Calculated properties

DFT-r2SCAN gives the (001) face of Mg2Pt (I4/mmm) a surface energy of 0.66 J m-2.